Calculated properties

[a learned potential, on slabs that it relaxed and DFT didn't] BaSrPrNbO6 (P-1): mean surface energy of the equilibrium shape, from slabs that a learned potential relaxed and DFT didn't = 1.12 J/m², share of the equilibrium shape on its main form of face, from slabs that a learned potential relaxed and DFT didn't = 15 %, flatness of the equilibrium shape, from slabs that a learned potential relaxed and DFT didn't = 1.04, elongation of the equilibrium shape, from slabs that a learned potential relaxed and DFT didn't = 1.04, sphericity of the equilibrium shape, from slabs that a learned potential relaxed and DFT didn't = 0.94